First-principles data

Crystal  Space group  Case  Functional  Remark  Result
CsHg2InSe4  I222  As replacing Se (As_Se), sublattice concentration 1/16  DFT (PBEsol)  -  net spin moment of the cell 1 μB; largest spin moment on one atom 0.438 μB
FeRhCoGa  F-43m  Zn replacing Ga (Zn_Ga), sublattice concentration 1/8  r2SCAN meta-GGA  -  net spin moment of the cell 39.24 μB; largest spin moment on one atom 3.211 μB
ZrV2Te6  -  Bi replacing Te (Bi_Te) (next to 2 V and 1 Zr) in a sheet, sublattice concentration 1/18  r2SCAN meta-GGA  doubtful  net spin moment of the cell 10.2 μB
AlB5N6  P3m1  Si replacing B (Si_B) (site 3 of 5), 20% Si doping  MS-B86bl  doubtful  net spin moment of the cell 0.091 μB; largest spin moment on one atom 0.015 μB
HfMoO4  I41/amd  neutral Mo on the Hf site (Mo_Hf), simulation box of 24 atoms  r2SCAN meta-GGA  -  net spin moment of the cell 10 μB; largest spin moment on one atom 1.461 μB
ordered BaSe0.25Te0.75  Cmmm  Sb replacing Se (Sb_Se), sublattice concentration 1/4  optB86b-vdW  -  net spin moment of the cell 0.999 μB; largest spin moment on one atom 0.245 μB
CsRbTeF6  P3  neutral native F interstitial (F_i), simulation box of 27 atoms  mTASK  -  net spin moment of the cell 1 μB; largest spin moment on one atom 0.283 μB
Zn7S3Se4  R3m  Bi replacing Se (Bi_Se) (site 2 of 4), sublattice concentration 1/12  r2SCAN+rVV10  doubtful: the moment doesn't fit the electron count, so bands are partly filled on this k-mesh  net spin moment of the cell 0.556 μB; largest spin moment on one atom 0.122 μB